First-principles data

formula & space group & functional & spin polarisation near the Fermi level [%] & largest spin moment on one atom [μB] \\
\hline
Lu2FeCoC2 & Pmmm & GGA-PBEsol & -22.66 & 1.075 \\